## ordered ZnGe0.5Si0.5N2 (I-4, no. 82), germanium-site bismuth, on 1 of 4 sublattice sites
mBJ results
net spin magnetization integrated over the cell: 1 Bohr magnetons
highest spin moment of any atom: 0.193 Bohr magnetons

## Fe2Pt3 (Fdd2), (100) surface, 6.9 Å film
DFT-LDA results
net magnetic moment μ: 1.5 Bohr magnetons per atom

## RbFeO6I (P312), (11-20) surface, 10.1 Å film
GGA-PBEsol results
CBM depth below vacuum: 6.0 eV

## Mg3Sc4Cu (P4/mmm), (110) surface, 6.9 Å film
HSE results
remark: doubtful: it includes the strain energy of another functional's geometry
surface energy per unit area: 1.2 J/m²

## Ga3BNP3 (Amm2), neutral N vacancy, 48-atom cell, from the pure elements
PET-MAD-S 1.6 (machine-learned potential) results
defect formation energy: 2.4 eV

## La2YIn3Te6 (C2/m, no. 12)
BEEF-vdW results
remark: doubtful
average electron effective mass: 0.84 m0

## Au2AgAl (P4/mmm, no. 123), (1 1 0) face, 8.7 Å thick
SOGGA results
remark: doubtful: it includes the strain energy of another functional's geometry
surface energy per unit area: 1.2 J/m²

## D03-ordered triiron aluminide, iron-site gold (next to 8 Fe), on 1 of 24 sublattice sites
GGA-PBEsol results
substitutional energy: 1.0 eV

## InGa5Sb3Bi3 (Pmm2)
PET-MAD-S 1.6 (machine-learned potential) results
ΔE_f: -0.1 eV atom⁻¹

## ZnCdGe2N4 (Pc)
GGA-PBEsol results
average electron effective mass: 0.16 m0

## MnNiCo6B4 (Amm2)
r²SCAN results
atomic volume: 9 Å^3/atom

## CdZnSe2 (Pmn21)
WC results
remark: doubtful: it includes the strain energy of another functional's geometry
ΔE_f: -0.6 eV atom⁻¹